Simulation summary

When FeZrSbO6 (P21/c) is calculated with DFT (r2SCAN), the formation energy is -2.30 eV/atom. When Ca2SBr2 (P-3m1) is calculated with HSE06+D3, the formation energy is -2.34 eV/atom.